Relaxed structures from a DFT study of the reaction CH4* → CH3* + H* on Ni-terminated δ-Ni2Si(100) (axes b < a < c) precovered with 7.6 CH3 per nm²

They can include metastable forms and reference structures, such as a clean host or a free molecule. Learned potentials proposed many of the starting structures, and made any amorphous part.

A slab (C8H24Ni48Si24), relaxed in rev-vdW-DF2 with the first 32 atoms held:
104
Lattice="10.2355 0 0 -0.551 10.2207 0 0 0 22.5" pbc="T T F"
Ni 0.311 1.679 6
Ni 7.85 4.234 6
Ni 5.154 6.789 6
Ni 2.457 9.344 6
Ni 4.737 0.949 6.646
Ni 2.041 3.504 6.646
Ni 9.58 6.059 6.646
Ni 6.883 8.614 6.646
Si 9.008 0.055 6.872
Si 6.311 2.61 6.872
Si 3.615 5.165 6.872
Si 0.918 7.72 6.872
Si 2.542 1.332 7.232
Si -0.155 3.887 7.232
Si 7.384 6.443 7.232
Si 4.687 8.998 7.232
Ni 8.507 2.226 7.459
Ni 5.81 4.782 7.459
Ni 3.114 7.337 7.459
Ni 0.417 9.892 7.459
Ni 6.777 0.401 8.104
Ni 4.081 2.956 8.104
Ni 1.384 5.511 8.104
Ni 8.923 8.067 8.104
Ni 0.762 2.154 8.508
Ni 8.3 4.709 8.508
Ni 5.604 7.264 8.508
Ni 2.907 9.819 8.508
Ni 9.268 0.329 9.154
Ni 6.571 2.884 9.154
Ni 3.874 5.439 9.154
Ni 1.178 7.994 9.154
Si 4.986 1.213 9.336
Si 7.137 8.876 9.316
Si 2.29 3.76 9.357
Si 9.83 6.314 9.361
Si 8.736 2.474 9.786
Si 6.047 5.049 9.785
Si 3.351 7.589 9.765
Si 0.675 10.159 9.773
Ni 4.941 9.253 9.941
Ni 2.79 1.584 10
Ni 0.085 4.127 9.97
Ni 7.623 6.69 9.963
Ni 4.512 3.413 10.546
Ni 1.813 5.943 10.549
Ni 9.355 8.531 10.494
Ni 7.194 0.843 10.576
Ni 0.356 1.764 11.002
Ni 7.918 4.322 10.965
Ni 5.144 6.867 11.039
Ni 2.552 9.378 11.014
Ni 4.774 0.896 11.586
Ni 2.059 3.481 11.624
Ni 9.618 5.985 11.636
Ni 6.864 8.575 11.559
Si 8.974 0.016 12.017
Si 3.62 5.126 12.041
Si 0.896 7.67 11.962
Si 6.256 2.542 12.059
Ni 8.466 2.238 12.227
Ni 5.842 4.774 12.228
Ni 0.418 9.88 12.187
Si 4.698 8.957 12.349
Si 2.601 1.352 12.38
Si -0.096 3.892 12.411
Si 7.453 6.45 12.376
Ni 3.07 7.293 12.36
Ni 8.983 8.078 12.788
Ni 4.193 2.966 12.96
Ni 6.959 0.357 13.065
Ni 1.524 5.437 13.06
C 1.831 0.673 14.029
C 9.266 3.273 14.048
H 0.55 10.025 14.036
H 8.333 2.651 14.06
H 5.948 4.991 14.116
C 6.665 5.862 14.068
C 4.807 9.473 14.238
C 2.422 7.371 14.273
H 2.255 8.446 14.398
H 5.797 0.234 14.549
H 1.299 1.501 14.515
H 8.96 4.218 14.516
H 6.113 6.719 14.478
H 3.751 9.602 14.498
H 9.206 0.472 14.638
C 8.139 0.225 14.685
H 2.655 0.346 14.678
H 9.984 2.757 14.694
H 7.49 5.584 14.739
H 1.507 6.9 14.673
H 1.762 3.453 14.811
C 1.677 4.543 14.81
C 4.633 2.746 14.853
H 3.274 7.034 14.882
H 5.249 8.691 14.87
H 7.479 9.407 15.038
H 5.713 2.663 15.054
H 4.127 1.87 15.286
H 4.253 3.657 15.344
H 2.587 4.967 15.254
H 7.663 0.908 15.411
H 0.796 4.853 15.394
